Calculated properties

β-Si$_3$N$_4$ (0001) with surface densities of 6.0 nm⁻² for NH$_2$ and 6.0 nm⁻² for NH, surface N atom (bonded to H and Si, and to Si of the adsorbate; level with the adsorbate-free surface's top heavy atom) beside the adsorbed product of the step N-H* + N-SiCl3* → (N)2SiCl2* + HCl (earlier: SiCl4 binds at N-H and loses Cl as HCl), coverage = 0.67/nm2 by HSE06 ΔSCF on r2SCAN+rVV10 geometries (remark: its lab check passed, but had no case like this; the product may have lower forms) → E$_B$(N 1s) (adsorbate-free surface E$_{vac}$ = 0, calibrated to one experimental line) 401.92 eV, N 1s CLS relative to the substrate component 1.48 eV
bare RuAl (110) substrate, N atom (bonded to 2 C and Zr; N-C 1.45 Å, N-Zr 2.12 Å) of intact adsorbed Zr(NMe2)4, coverage = 1.00/nm2 by PBEsol ΔSCF on r2SCAN+rVV10 geometries (remark: its lab check passed, but had no case like this; the hole is probably overscreened in this small cell; a charge-transfer final state, so the main line may lie higher) → Fermi-referenced N 1s XPS binding energy calibrated to a single measured peak 397.88 eV